[HSE06@PBE] Pb3S2Se (Imm2), (100) surface, 8.6 Å film: ionization potential (IP) = 5.21 eV
[PBE+D3(BJ)] CdMgSe₂ (R3m, #160), (11-20) surface, 6.5 Å thick layer: ionization potential (IP) = 5.84 eV
[HSE06@PBE] Sb₂S₃ (C2/m, #12), two-dimensional crystal, 1 monolayer: ionization potential (IP) = 6.49 eV
[DFT (LDA)] hexagonal CdTe, (11-20) surface, 11.5 Å thick layer: ionization potential (IP) = 5.56 eV [measured: CdTe (F-43m): ionisation energy = 5.8 eV]
[PBE+D3(BJ)] BiNaS₂ (R-3m, #166), (11-20) surface, 16.3 Å thick layer: ionization potential (IP) = 4.60 eV
[HSE06@PBE] rhombohedral In₂O₃, (0001) surface, 7.4 Å thick layer: ionization potential (IP) = 7.63 eV [measured: In2O3 (Ia-3): ionisation energy = 8.15 eV]
[HSE06@PBE] rock-salt LiCl (Fm-3m), (001) surface, 10.2 Å film: ionization potential (IP) = 8.04 eV
[DFT-HSE06] periclase (MgO), (110) surface, 22.3 Å thick layer: ionization potential (IP) = 5.73 eV [measured: MgO (Fm-3m): ionisation energy = 6.7 eV (MIES)]
[DFT-HSE06] TiS₃, two-dimensional crystal: ionization potential (IP) = 5.78 eV
[DFT-PBE] θ-Al2O3 (C2/m), (100) surface, 5.7 Å film: ionization potential (IP) = 6.98 eV
[RPBE] Al₂GaN₃ (Cmc2₁, #36), (100) surface, 4.7 Å thick layer: ionization potential (IP) = 5.29 eV
[DFT-PBEsol] CoIrGeSi (P2₁, #4), (100) surface, 4.6 Å thick layer: ionization potential (IP) = 4.86 eV
[DFT-PBE] GaInPSb (P3m1, #156), (11-20) surface, 6.3 Å thick layer: ionization potential (IP) = 5.05 eV
[PBE+D3(BJ)] AlInAsSb (R3m, #160), (11-20) surface, 8.6 Å thick layer: ionization potential (IP) = 4.90 eV
[PBEsol+D3(BJ)] SnO2 (P3121), (0001) surface, 12.5 Å film: ionization potential (IP) = 7.30 eV [measured: SnO2 (P42/mnm): ionisation energy = 7.9 eV]
[DFT-PBE] GeSi3 (C2), (100) surface, 6.8 Å film, hydrogen-capped: ionization potential (IP) = 4.36 eV
[HSE06@PBE] SnSeS, two-dimensional crystal (remark: doubtful): ionization potential (IP) = 6.83 eV
[vdW-DF2] ScInN2 (C2/m), (010) surface, 6.5 Å film: ionization potential (IP) = 4.54 eV
[DFT (LDA)] Ga₄Te₂SeS (Cm, #8), two-dimensional crystal, 2-layer slab (remark: doubtful): ionization potential (IP) = 5.36 eV
[revTPSS] rutile-type MgF₂, (001) surface, 7.7 Å thick layer: ionization potential (IP) = 7.81 eV
[AM05] chalcopyrite-type SnZnSb₂, (110) surface, 4.4 Å thick layer: ionization potential (IP) = 4.70 eV
[DFT-PBE] monoclinic HfO2 (P21/c), (001) surface, 5.3 Å film (remark: doubtful: a label or description may not fit the structure that was computed): ionization potential (IP) = 7.08 eV
[DFT-PBE] A-type Y2O3 (P-3m1), (11-20) surface, 5.5 Å film: ionization potential (IP) = 3.84 eV
[LAK] Mg₂Ge₃O₈, slab cut parallel to the (100) plane, thickness: approx. 10 Å, indexing: ordered cell: ionization potential (IP) = 5.93 eV